Computed values

At the r2SCAN on HSE06 geometries level, a Si vacancy defect next to substitutional S on the C site (Vac_Si–S_C) in 4H-carborundum (4H polytype, charge 0, spin 1, on the hexagonal site of C and the hexagonal site of Si, about Cs symmetry, nucleus: S with 3 Si at 2.16 to 2.17 Å, part of the defect, 3.04 Å from the atom with the most spin) shows a quadrupole coupling eQVzz/h of ³³S of 11.4 MHz and a net spin on the atom (in its Voronoi cell) of 0.023 electrons.
At the HSE06 hybrid DFT level, a Ga vacancy defect next to substitutional S on the O site (Vac_Ga–S_O) in β-gallium sesquioxide (charge 0, spin 1/2, on the Ga site with 4 O at a mean 1.84 Å and the O site with 3 Ga at a mean 1.87 Å, about C1 symmetry, nucleus: S with 1 O at 1.60 Å and 1 Ga at 2.30 Å, part of the defect and with the most spin) (remark: a lower, rearranged state exists; the sign means little, as η is near 1) shows a quadrupole coupling eQVzz/h of ³³S of -34.8 MHz and a field-gradient asymmetry η of 0.98.